{"formula": "elementary step Ir(PF3)* → Ir* + PF3* on the Al/Ir-terminated IrAl(110) slab", "xc": "r²SCAN+rVV10//rev-vdW-DF2", "remark": "the same calculation in rev-vdW-DF2 missed its lab check; no saddle, as the path falls straight to the products", "barrier along the proposed path, relative to the adsorbed reactant [eV]": 1.16}
{"formula": "WOCl2* → WCl2* + O* on W(110)", "xc": "r²SCAN+rVV10//rev-vdW-DF2", "remark": "the same calculation in rev-vdW-DF2 missed its lab check; no saddle, as the path falls straight to the products", "barrier along the proposed path, relative to the adsorbed reactant [eV]": 0.29}
{"formula": "dissociation of adsorbed SiH2F into adsorbed SiHF and an adsorbed H atom on Si-terminated IrSi(011) (axes b < a < c)", "xc": "optB88-vdW//rev-vdW-DF2", "remark": "the same calculation in rev-vdW-DF2 missed its lab check; no saddle, as the path falls straight to the products", "barrier along the proposed path, relative to the adsorbed reactant [eV]": 0.31}
{"formula": "the reaction Zn(C2H5)(acac)* → Zn(C2H5)* + acac* on Ni(111)", "case": "acac: acetylacetonate", "xc": "optB88-vdW//rev-vdW-DF2", "remark": "the same calculation in rev-vdW-DF2 missed its lab check; no saddle was found on the path", "barrier along the proposed path, relative to the adsorbed reactant [eV]": 0.01, "E_max of the proposed path vs. gas-phase reactant [eV]": -1.98}
{"formula": "surface reaction AlH2Cl_ads → AlH2_ads + Cl_ads on NiAl(110), Al/Ni termination", "xc": "optB88-vdW//rev-vdW-DF2", "remark": "the same calculation in rev-vdW-DF2 missed its lab check; no saddle was found on the path; the top lies below the separated reactants or products", "barrier along the proposed path, relative to the adsorbed reactant [eV]": 0.51, "E_max of the proposed path vs. gas-phase reactant [eV]": -1.37}
{"formula": "AlHCl2* → AlHCl* + Cl* on Mo(110)", "xc": "rev-vdW-DF2", "remark": "this method missed its lab check; no saddle was found on the path", "barrier along the proposed path, relative to the adsorbed reactant [eV]": 0.00, "E_max of the proposed path vs. gas-phase reactant [eV]": -2.60}
{"formula": "splitting of Ru(CH3)Cl(CO)3* into co-products RuCl(CO)3* and CH3* on the (0001) face of ruthenium", "xc": "r²SCAN+rVV10//rev-vdW-DF2", "remark": "the same calculation in rev-vdW-DF2 missed its lab check; no saddle, as the path falls straight to the products", "barrier along the proposed path, relative to the adsorbed reactant [eV]": 0.22}
{"formula": "the reaction Co(CO)2(NO)* → Co(CO)2* + NO* on Co/Si-terminated CoSi(100)", "xc": "rev-vdW-DF2", "remark": "this method missed its lab check; no saddle was found on the path", "barrier along the proposed path, relative to the adsorbed reactant [eV]": 0.24}
{"formula": "elementary step Al(CH3CH(CH2)CH3)2Cl* → Al(CH3CH(CH2)CH3)Cl* + CH3CH(CH2)CH3* on the Al termination of γ-TiAl(110)", "xc": "rev-vdW-DF2", "remark": "this method missed its lab check; no saddle, as the path falls straight to the products; the top lies below the separated reactants or products", "barrier along the proposed path, relative to the adsorbed reactant [eV]": -0.09, "E_max of the proposed path vs. gas-phase reactant [eV]": -1.62}
{"formula": "the reaction SiClI2* → SiClI* + I* on Ni-terminated δ-Ni2Si(100) (axes b < a < c)", "xc": "optB88-vdW//rev-vdW-DF2", "remark": "the same calculation in rev-vdW-DF2 missed its lab check; a bond is so stretched that an adsorbate may be little more than its pieces; the path may not begin at the reactant's pose; no saddle was found on the path", "barrier along the proposed path, relative to the adsorbed reactant [eV]": 0.10}
{"formula": "the reaction Al(CH3O)* → Al* + CH3O* on Al-terminated Al3Ta(110)", "xc": "rev-vdW-DF2", "remark": "this method missed its lab check; no saddle, as the path falls straight to the products", "barrier along the proposed path, relative to the adsorbed reactant [eV]": 0.28}
{"formula": "I atom transfer from adsorbed MoOI2 to the Si-terminated (112) surface of tetragonal MoSi2, leaving MoOI*", "xc": "optB88-vdW//rev-vdW-DF2", "remark": "the same calculation in rev-vdW-DF2 missed its lab check; the surface itself rearranges; no saddle, as the path falls straight to the products; the top lies below the separated reactants or products", "barrier along the proposed path, relative to the adsorbed reactant [eV]": -0.09}
{"formula": "*Si3H8 → *SiH3SiH2 + *SiH3 on the Si-terminated (10-12) facet of NbSi2", "xc": "r²SCAN+rVV10//rev-vdW-DF2", "remark": "the same calculation in rev-vdW-DF2 missed its lab check; it probably has a faster way to split; no saddle was found on the path", "barrier along the proposed path, relative to the adsorbed reactant [eV]": 0.00, "E_max of the proposed path vs. gas-phase reactant [eV]": -1.59}
{"formula": "dissociation of adsorbed SiI2CH3 into adsorbed SiICH3 and an adsorbed I atom on Si-terminated PtSi(011) (axes b < a < c)", "xc": "RPBE//rev-vdW-DF2", "remark": "no saddle, as the path falls straight to the products", "barrier along the proposed path, relative to the adsorbed reactant [eV]": 0.49}
{"formula": "the reaction Ti(N(CH3)2)2(NH3)Cl2* → Ti(N(CH3)2)2(HCl)(NH2)Cl* on N/Ti-terminated TiN(100)", "xc": "r²SCAN+rVV10//rev-vdW-DF2", "remark": "the same calculation in rev-vdW-DF2 missed its lab check; probably too high; no saddle, and the path may rise further", "barrier along the proposed path, relative to the adsorbed reactant [eV]": 3.13}
{"formula": "reaction AlCpI2* → AlCpI* + I* on Al-terminated Al3Ti(110)", "xc": "optB88-vdW//rev-vdW-DF2", "remark": "the same calculation in rev-vdW-DF2 missed its lab check; no saddle was found on the path; the top lies below the separated reactants or products", "barrier along the proposed path, relative to the adsorbed reactant [eV]": 0.00, "E_max of the proposed path vs. gas-phase reactant [eV]": -2.41}
{"formula": "SiH2Cl2_ads → SiHCl2_ads + H_ads on silicon-terminated TiSi2(111) with the C54 structure", "xc": "rev-vdW-DF2", "remark": "this method missed its lab check; no saddle, as the path falls straight to the products; the top lies below the separated reactants or products", "barrier along the proposed path, relative to the adsorbed reactant [eV]": -0.06, "E_max of the proposed path vs. gas-phase reactant [eV]": -0.53}
{"formula": "reaction RuO2* → RuO* + O* on Al-terminated RuAl(100) precovered with 20.5 O per nm²", "case": "1.07 nm² cell", "xc": "RPBE//rev-vdW-DF2", "remark": "the surface itself rearranges; the layer rearranges into a higher form than its reference, and a lower one may exist; an adsorbed state may be short-lived; the layer has a lower arrangement that the search missed; may include a further rebuilding of the surface; no saddle, and the path may rise further", "barrier along the proposed path, relative to the adsorbed reactant [eV]": 2.12, "peak energy of the proposed pathway relative to the adsorbed products at infinite separation [eV]": 5.73}
{"formula": "dissociation of adsorbed W(CO)4 into adsorbed W(CO)3 and CO on the Si-terminated (112) surface of tetragonal WSi2", "xc": "rev-vdW-DF2", "remark": "this method missed its lab check; no saddle, as the path falls straight to the products", "barrier along the proposed path, relative to the adsorbed reactant [eV]": 0.29}
{"formula": "surface reaction Al(CH3CH(CH2)CH3)Cl2(ads) → AlCl2(ads) + CH3CH(CH2)CH3(ads) on CoAl(110), Al/Co-terminated", "xc": "rev-vdW-DF2", "remark": "this method missed its lab check; no saddle, as the path falls straight to the products", "barrier along the proposed path, relative to the adsorbed reactant [eV]": 0.12, "E_max of the proposed path vs. gas-phase reactant [eV]": -1.89}
{"formula": "reaction TaCp(CO)4* → TaCp(CO)3* + CO* on Si-terminated TaSi2(10-12)", "xc": "r²SCAN+rVV10//rev-vdW-DF2", "remark": "the same calculation in rev-vdW-DF2 missed its lab check; the surface itself rearranges; no saddle, and the path may rise further", "barrier along the proposed path, relative to the adsorbed reactant [eV]": 0.10}
{"formula": "reaction Rh(MeCp)(chd)* → Rh(chd)* + (MeCp)* on Rh(211)", "case": "chd: 1,3-cyclohexadiene", "xc": "rev-vdW-DF2", "remark": "this method missed its lab check; no saddle, as the path falls straight to the products", "barrier along the proposed path, relative to the adsorbed reactant [eV]": 0.12, "E_max of the proposed path vs. gas-phase reactant [eV]": -3.03}
{"formula": "reaction Al(Me-amd)(CH3)2* → Al(Me-amd)(CH3)* + CH3* on Al-terminated θ-CuAl2(001)", "case": "Me-amd: N,N'-dimethylacetamidinate", "xc": "rev-vdW-DF2", "remark": "this method missed its lab check; no saddle, as the path falls straight to the products", "barrier along the proposed path, relative to the adsorbed reactant [eV]": 0.30, "E_max of the proposed path vs. gas-phase reactant [eV]": -1.47}
{"formula": "scission of SiCl2CH2CHCH2* into SiClCH2CHCH2* and Cl* on Si-terminated MnP-type RhSi(011) (cell axes ordered b < a < c)", "xc": "r²SCAN+rVV10//rev-vdW-DF2", "remark": "the same calculation in rev-vdW-DF2 missed its lab check; no saddle, as the path falls straight to the products", "barrier along the proposed path, relative to the adsorbed reactant [eV]": 0.07}